DFT results

r2SCAN meta-GGA predicts that the recoil ejection of H from the surface of Ge(100)-(2×1), with one SH and one H on each dimer, and every SH on the same side of the row (kick along the outward normal to the H atom, which has 1 H-Ge bond to the surface and lies 0.89 Å below the highest atom, 1.28 nm² cell at 0 K) (remark: Bader's method divides the host's own bonds unreliably) has a mean Bader charge on the bonded Ge neighbors before the kick of 0.30 e.